Simulation summary

Compound; Space group; System; Functional; Remark; Result
Y2SnN; P6_3/mmc; O-for-N substitution, 1 in every 8 substituted; MACE-MPA-0 (machine-learned potential); -; substitutional energy -2.2 eV
Rb2ReCl6; Fm-3m; neutral Re vacancy, 36-atom cell; DFT-HSE06; not the ground state; "theoretical largest E_g near the Fermi energy 0.959 eV; theoretical ε(lowest unoccupied) − ε(highest occupied) 0.000 eV; net μ_spin per cell 5 Bohr magnetons; highest spin magnetic moment among all atomic sites 1.557 Bohr magnetons"
CsHg2TlTeSe3; P1; -; DFT-HSE06; -; "strong-absorption onset (α = 10 μm⁻¹) 2.529 eV; optical reflectivity at a wavelength of 589 nm 24.17 %; n(589 nm) 2.934; extinction coefficient κ (λ = 589 nm) 0.021; n(193 nm) 1.685; extinction coefficient κ (λ = 193 nm) 1.331"
Ir4Rh5; I4/mmm; (110) surface, 11.4 Å film; DFT-HSE06; -; E_vac − E_F 5.6 eV